Computed values

According to HSE06 ΔSCF, an O atom (bonded to 1 H at 0.98 Å, 2 Al at 1.97 to 2.08 Å and 1 Ga at 1.98 Å; bonded to the added H; 0.8 Å into the amorphous Al2O3 from the interface at the Ga face (0001) of GaN) at an O vacancy with added 2 H (charge +2; 0.9 Å into the amorphous Al2O3 from the interface at the Ga face (0001) of GaN) in a stack of Al₂O₃ layer on the (0001) surface of GaN (remark: atoms' shifts narrowly missed their lab check; one small model of the interface; the glass has partly ordered) has a core-level O 1s binding-energy shift (relative to the mean line inside the amorphous Al2O3 without the defect) of 2.48 eV.
According to rev-vdW-DF2, CHOH on EtCp-precovered Rh(111) (1.9 EtCp/nm²) (surface cell area 1.57 nm²) (remark: this method missed its lab check on clean surfaces) has a formation energy (against CH4(g), H2O(g) and H2(g)) of 1.27 eV.
At the r2SCAN+rVV10 level, cerium-doped Hf₀.₅Zr₀.₅O₂ in the polar Pca2_1 phase, Ce on 12.5% of cation sites (0% biaxial strain relative to the polar phase's (001) plane, lowest-energy orientation for this phase, one Hf₁₄Zr₁₄Ce₄O₆₄ SQS cell) shows a mean Bader charge of Ce of 2.41 e, a mean Bader charge of Hf of 2.73 e, a mean Bader charge of Zr of 2.69 e and a mean Bader charge of O of -1.34 e.
At the LAK on r2SCAN geometries level, an O atom (bonded to 3 In; 3.13 Å from the defect) at interstitial H (charge -1; as H on metal; nearest metals In at 1.9 Å, In at 2.0 Å, In at 2.8 Å, In at 3.3 Å and In at 3.6 Å) in glassy In₂O₃ (remark: such values missed their lab check; a learned potential made the glass; usually not the lowest form at this charge) shows a quadrupole coupling C_Q of ¹⁷O of 4.47 MHz.
According to r2SCAN+rVV10, the reaction In-O + HF → In-F + H-O of one molecule with one In-O bond in InGaZnO₄ with an amorphous structure (one representative scissile bond (2.13 Å), attacked In centre bound to 6 O, leaving-group O bound to 1 Ga and 2 In at 98° and 136° to the scissile bond) (remark: a learned potential made the glass) has a computed gap of the cell at Γ (before the molecule comes) of 1.32 eV.
According to r2SCAN on HSE06 geometries, Ge on Al's site next to Si on Al's site in alpha-Al2O3 (space group R-3c) (charge -1, spin 1/2, about C3 symmetry, nucleus: Si with 6 O at 1.77 to 1.87 Å, part of the defect, 3.29 Å from the atom with the most spin) (remark: this charge is never the stable one) has a net spin on the atom (in its Voronoi cell) of -0.001 electrons.
According to r2SCAN meta-GGA, a Zn atom (bonded to 4 O; 3.55 Å from the defect) at an O vacancy holding one H (charge +1; as H on metal; the missing O was bonded to 4 Zn; nearest metals Zn at 1.8 Å, Zn at 2.1 Å, Zn at 2.7 Å, Zn at 2.8 Å and Ga at 3.5 Å) in amorphous In-Ga-Zn oxide (In:Ga:Zn = 1:3:6) (remark: not checked against measurements; a learned potential made the glass; without the cell's charged background, about 0.2 eV higher per unit of positive charge; with the core hole its sign may differ) has an initial-state Zn 1s binding-energy shift (relative to its element's mean in the defect-free film) of -0.36 eV and an initial-state Zn 1s binding-energy shift (relative to the same atom without the defect) of 0.06 eV.
At the optB88-vdW on rev-vdW-DF2 geometries level, an ordered monolayer of the carboxylic acid C7H6O2 (R-COOH → RCOO* + ½ H2, R = phenyl) on clean (110) facet of RuAl (coverage 3.99 molecules nm⁻², 2 per surface cell) (remark: not checked against measurements; r2SCAN+rVV10's magnetism here may be an artefact) shows a reaction energy per molecule (from the uncoated surface and the gas, negative if favourable) of -1.87 eV.
At the r2SCAN with half a core hole level, an O atom (of a hydroxyl; neighbours In at 2.09 Å (which has 5 O), In at 2.17 Å (6 O); H at 0.980 Å; 0.98 Å from the defect) at interstitial H (charge +1; as a hydroxyl; nearest metals Zn at 2.3 Å, In at 2.6 Å, In at 2.8 Å, In at 2.9 Å and Zn at 3.2 Å) in amorphous ternary oxide containing indium and zinc in a mole ratio of 1 to 2 (remark: such values missed their lab check; a learned potential made the glass) shows a shift of the onset of the O K-edge absorption (relative to the same atom without the defect) of 2.43 eV and a shift of the centroid of the O K-edge absorption (relative to the same atom without the defect) of 1.36 eV.
At the r2SCAN+rVV10 on rescaled PBEsol geometries level, atomic bromine adsorbed on the (111) surface of Cu (space group Fm3̄m) (unreconstructed vicinal (332), close-packed B-type steps (triangular microfacet), terrace width 11.7 Å, one Br per 7.6 Å of step length, Br in an fcc site at the step, bound to 2 step-edge and 1 terrace Cu) (remark: not checked against measurements) shows an energy relative to its best terrace site of -0.25 eV.
At the TASK level, a Si vacancy near the Si₄O₅N₂/Si(001) interface (depth 7.7 Å in Si (interface 1), site coordinated by 4 Si) (remark: one site in one model; the same calculation in HSE06 missed its lab check) shows a transition level above valence band of Si (-1/-2) of 0.88 eV.
At the r2SCAN on r2SCAN+rVV10 geometries level, a C atom (in C8H20N2OTa; bonded to 3 H and C; C-C 1.53 Å; one of 3 alike) of the adsorbed product of the step O-Ta(NtBu)(NEt2)2* + H2O → O-Ta(NtBu)(NEt2)(OH)* + HNEt2 (earlier: Ta(NtBu)(NEt2)3 binds at O-H and loses NEt2 as HNEt2) on hydroxylated (1̄11) face of monoclinic-phase HfO₂ bearing 2.3 terminal and 2.3 bridging OH groups per square nanometer (at a coverage of 0.76/nm²) (remark: the product may have lower forms) shows a Bader charge of C (ground state) of 0.01 e, a Bader charge of C (with the core hole, counting its charge) of -1.09 e, an adsorbate's gain of Bader electrons with the core hole (which overstates the charge transfer) of 0.16 and a range of the initial-state C 1s shifts over the like atoms (highest less lowest) of 0.13 eV.
According to r2SCAN ΔSCF on r2SCAN+rVV10 geometries, a surface Ir atom (bonded to 9 Ir, and to O of the adsorbate; 0.1 Å above the adsorbate-free surface's top heavy atom; one of 4 alike) beside the adsorbed product of the step MoO2Cl2 → MoOCl2* + O* on bare Ir(111) (coverage 0.98 per nm²) (remark: its lab check passed, but had no case like this; the product may have lower forms) has a core-level Ir 4f7/2 binding energy (from the Fermi level, calibrated to one measured line) of 60.58 eV, a core-level Ir 4f7/2 binding-energy shift (relative to the substrate's own line) of -0.23 eV, an initial-state part of the Ir 4f7/2 shift (relative to the substrate's own line) of -0.23 eV and a final-state (screening) part of the Ir 4f7/2 shift (relative to the substrate's own line) of 0.00 eV.
According to DFT (PBEsol), a step kink (step edge ∥ [11̄1]) on the (110) surface of Ni-Al compound NiAl (space group Pm3̄m) (unreconstructed, (10 7 2̄) kinked vicinal, kink-kink distance 11.6 Å, terrace width 8.5 Å, kink with an Al deficit of 0.5 atoms versus crystal and terraces) (remark: not checked against measurements; not converged with the slab's thickness or the k-mesh; negative in at least one functional, perhaps from numerical error or the kinks' interaction; depends on the convention for the step's length, here its perpendicular projection) has a kink formation energy (chemical potentials midway between the pure elements' limits) of 712 meV.
According to HSE06 ΔSCF on r2SCAN+rVV10 geometries, a Hf atom (in Cl3Hf; bonded to 3 Cl, and to 3 O of the surface) of the adsorbed product of the step HfCl4 → HfCl3* + Cl* on bare alpha-quartz SiO₂ (0001) with a siloxane (Si–O–Si) bridged termination (at a coverage of 0.70/nm²) (remark: its lab check passed, but had no case like this; its calibration, in a metal, may not carry over; the product may have lower forms; less sure for a transition metal in a compound) has a core-level Hf 4f7/2 binding energy (from the vacuum level of the adsorbate-free surface, calibrated to one measured line) of 23.08 eV.
According to r2SCAN with semicore states, a Ga atom (bonded to 4 O at 1.81 to 1.91 Å) in amorphous Ga-Zn oxide (Ga:Zn = 1:2) (defect-free, quenched sample 3) (remark: such values missed their lab check; a learned potential made the glass) has a quadrupole coupling C_Q of ⁷¹Ga of -23.3 MHz.
At the r2SCAN+rVV10 level, a neutral S atom on P's site in GaP(001) 2×2 surface under H coverage (one H per dimer, 1.18 nm² cell) shows a mean length of the S atom's bonds to the host (in the seventh atomic layer) of 2.46 Å and a mean length of the S atom's bonds to the host (in the ninth atomic layer) of 2.44 Å.
At the r2SCAN meta-GGA level, a regular As-As bond with added S near the interface of Al2O3 on As-terminated In0.5Ga0.5As(001) (1.2 Å into the In0.5Ga0.5As from interface 1, the upper As-terminated (001) face of In0.5Ga0.5As against Al2O3) (remark: one site in one model; the passivant doesn't stay bonded at the defect; includes a wider rearrangement of the stack; not checked against measurements) shows a binding energy (positive if bound) relative to a free S atom (charge +1 before and after) of 3.97 eV, a binding energy (positive if bound) relative to a free S atom (charge 0 before and after) of 3.63 eV, a binding energy (positive if bound) relative to a free S atom (Fermi level at the VBM of In0.5Ga0.5As) of 3.64 eV, a binding energy (positive if bound) relative to a free S atom (Fermi level at mid-gap of In0.5Ga0.5As) of 3.63 eV and a binding energy (positive if bound) relative to a free S atom (Fermi level at the CBM of In0.5Ga0.5As) of 3.63 eV.
At the HSE06 (partly with r2SCAN force constants) + T-matrix and Boltzmann transport level, a vanadium-for-Si substitution in beta-Si₃N₄ (charge state +1, free-carrier scattering neglected, defect concentration 1 × 10²⁰ cm⁻³) (remark: the same calculation in r2SCAN missed its lab check on dopants that give free carriers; this method makes the pure crystal's conductivity far too high) shows a mean phonon-defect scattering rate from the mass change alone (2 THz) of 0.091 ns⁻¹, a mean phonon-defect scattering rate from the mass change alone (3 THz) of 0.68 ns⁻¹, a mean phonon-defect scattering rate from the mass change alone (4 THz) of 1.9 ns⁻¹, a mean phonon-defect scattering rate from the mass change alone (6 THz) of 18 ns⁻¹, a mean phonon-defect scattering rate from the mass change alone (8 THz) of 34 ns⁻¹ and a mean phonon-defect scattering rate from the mass change alone (12 THz) of 28 ns⁻¹.
At the r2SCAN + harmonic transition-state theory level, a single C atom inserted into amorphous Ir₄₅Ta₅₅ (neglecting quantum-mechanical tunneling, mean for the set of cells) (remark: not checked against measurements; for H in metallic glasses such barriers are mostly above the measured ones; a learned potential made the glass; may be off by several orders of magnitude) shows a log10 of the diffusivity in m²/s (25 °C) of -53.9, a log10 of the diffusivity in m²/s (100 °C) of -44.4 and a log10 of the diffusivity in m²/s (400 °C) of -27.5.
At the HSE06 hybrid DFT level, a Bi-for-Hf substitution (BiHf) in hafnon (HfSiO₄) (charge 0, spin 1/2, about D2d symmetry, nucleus: Si with 4 O at 1.62 to 1.63 Å, 3.03 Å from the atom with the most spin, mean of 2 alike) shows a net spin on the atom (in its Voronoi cell) of 0.004 electrons, a net s spin on the atom (in its PAW sphere) of -0.001 electrons, a net p spin on the atom (in its PAW sphere) of -0.001 electrons and a net d spin on the atom (in its PAW sphere) of 0.004 electrons.
At the optB88-vdW//rev-vdW-DF2 level, AlH₂(N(CH₃)₂) adsorption on Al-terminated Ni₂Al₃(101̄1) (remark: the same calculation in rev-vdW-DF2 missed its lab check) shows an adsorption energy (negative if bound) of -2.70 eV and a formation energy (against Al(s), CH4(g), NH3(g) and H2(g)) of -0.55 eV.
According to r2SCAN on HSE06 geometries, Sc on Si's site next to interstitial C in 4H-SiC (space group P63mc) (4H polytype, charge 0, spin 1/2, on the quasi-cubic site of Si, about Cs symmetry, nucleus: C with 1 C at 1.29 Å, 2 Si at 1.86 Å and 1 Sc at 2.34 Å, with the most spin) (remark: in a test radical the isotropic part was over 25% off the all-electron value) has an isotropic ¹³C hyperfine coupling a of 59.6 MHz and an axial ¹³C hyperfine coupling b (A∥ = a + 2b) of 31.0 MHz.
At the DD-RSH-CAM level, a N-for-Se substitution (NSe) in ordered Mg₀.₂₅Zn₀.₇₅Se (space group P4̄3m) (alloy with ordered site occupancies) shows a distance from the N atom to its nearest neighbour, Se (charge +2) of 1.82 Å, a displacement of the N atom from the lattice site (charge +2) of 1.23 Å, a distance from the N atom to its nearest neighbour, Se (charge +1) of 1.97 Å, a displacement of the N atom from the lattice site (charge +1) of 1.16 Å, a distance from the N atom to its nearest neighbour, Zn (charge 0) of 1.95 Å and a displacement of the N atom from the lattice site (charge 0) of 0.54 Å.
At the r2SCAN with HSE06 band edges level, a Fe-for-Ti substitution (FeTi) in ordered PbZr₀.₅Ti₀.₅O₃ (space group R3m) (under the most favourable growth conditions for the dopant, Δμ_Fe = -2.59 eV and Δμ_Ti = -8.05 eV relative to the elemental phases) (remark: not checked against measurements) shows a formation energy with Fermi level at valence band top (charge +1) of 0.07 eV, a formation energy with Fermi level at valence band top (charge 0) of 1.07 eV, a formation energy with Fermi level at valence band top (charge -1) of 1.93 eV, a formation energy with Fermi level at valence band top (charge -2) of 4.95 eV, a formation energy with Fermi level at valence band top (charge -3) of 9.14 eV and a formation energy with Fermi level in mid gap of -0.01 eV.
At the HSE06 hybrid DFT level, a Co-for-Al substitution (CoAl) in wurtzite AlN (space group P6₃mc) (charge -2, spin 1, about C1 symmetry, nucleus: N with 4 Al at 1.88 to 1.90 Å, 3.14 Å from the atom with the most spin) shows an isotropic ¹⁴N hyperfine coupling a of 2.01 MHz, an axial ¹⁴N hyperfine coupling b (A∥ = a + 2b) of 0.39 MHz, a quadrupole coupling eQVzz/h of ¹⁴N of -0.07 MHz, a net spin on the atom (in its Voronoi cell) of 0.011 electrons, a net s spin on the atom (in its PAW sphere) of 0.001 electrons and a net p spin on the atom (in its PAW sphere) of 0.006 electrons.
At the PBEsol on r2SCAN+rVV10 geometries level, rutile-type TiO₂ (P1 phase, epitaxially strained in the (101) plane to match SnO₂, axes of the ideal rutile parent cell) (remark: this method missed its lab check) shows an optical permittivity along a of 6.37, an optical permittivity along b of 6.37 and an optical permittivity along c of 8.32.
According to rev-vdW-DF2, the dissociation step *Hf(HBr)(NH)Br₃ → *Hf(NH)Br₃ + *HBr on the (100) facet of HfN terminated by both Hf and N (remark: this method missed its lab check; freeing the products takes more than this barrier; only an estimate, as no saddle converged; a reactant or product has no intact minimum) has an activation barrier from the adsorbed reactant of 0.26 eV.
At the r2SCAN meta-GGA level, antisite Al on the As sublattice (AlAs) in zinc blende AlAs (space group F4̄3m) (overall spin moment 2 μB when the defect charge is 0, 1 μB when it is -1) (remark: from an extrapolated curve; such barriers missed their lab check, and real ones can be far lower) shows a classical capture barrier from the configuration-coordinate curves (electron capture at charge 0) of 0.38 eV and a classical capture barrier from the configuration-coordinate curves (hole capture at charge -1) of 0.50 eV.
According to r2SCAN with semicore states, an O atom (bonded to 4 In at 2.15 to 2.32 Å) in amorphous ternary oxide containing indium and gallium in a mole ratio of 2 to 1 (pristine structure from quench run 8) (remark: such values missed their lab check; a learned potential made the glass) has a quadrupole coupling C_Q of ¹⁷O of -2.89 MHz.
At the HSE06 hybrid DFT level, interstitial B in trigonal Te (space group P3121) (remark: an unsure finite-size correction; a lower state may be missing; a charge may not be stable; this method missed its lab check on levels) shows a zero phonon line (electron capture at charge +1) of 0.33 eV, a relaxation energy (electron capture at charge +1) of 0.13 eV, a mean phonon energy (electron capture at charge +1) of 25 meV, a classical barrier to nonradiative capture (electron capture at charge +1) of 0.08 eV, an emission peak if radiative (electron capture at charge +1) of 0.20 eV and an emission width at 300 K (electron capture at charge +1) of 0.20 eV.
At the ωB97M-V//r2SCAN+rVV10 level, NH₂ on clean anatase TiO₂(001) (adsorbed without dissociation, 0.78/nm²) (remark: not checked against measurements; the real surface's reconstruction is left out; the surface is metastable, as it has a lower form; a bond of the surface opens) shows an adsorption energy (negative if bound) of -1.51 eV.